hybrid DFT (HSE06) gives the (010) facet of PdAuBi₄ [P2₁/c, no. 14] (3.4-Å-thick slab) (remark: doubtful: it includes the strain energy of another functional's geometry) a γ_surf of 0.45 J/m². r²SCAN+SOC gives the (001) facet of Pt₇Ag₄ [C2/m, no. 12] (13.4-Å-thick slab) (remark: doubtful: it includes the strain energy of another functional's geometry) a γ_surf of 1.64 J/m². DFT (PBEsol) predicts that the (11-20) surface of CoNi3 [P-6m2] (6.1 Å film) has a γ_surf of 2.81 J/m². r²SCAN+SOC gives the (110) facet of half-Heusler HfRuSb (8.8-Å-thick slab) a γ_surf of 1.56 J/m². hybrid DFT (HSE06) predicts that the (100) surface of MgZn2SSe2 [I-4m2] (7.9 Å film) has a γ_surf of 0.41 J/m². vdW-DF3-opt2 predicts that the (111) facet of Hf₆Zr₂N [Fm-3m, no. 225] (20.6-Å-thick slab) (remark: doubtful: it includes the strain energy of another functional's geometry) has a γ_surf of 1.92 J/m². DFT (r2SCAN) predicts that the (11-20) facet of Hf₂TiSiC₄ [P3m1, no. 156] (5.1-Å-thick slab) has a γ_surf of 1.90 J/m². r²SCAN+SOC predicts that the (110) facet of TaMo [Pmmm, no. 47] (11.7-Å-thick slab) (remark: doubtful: it includes the strain energy of another functional's geometry) has a γ_surf of 3.17 J/m².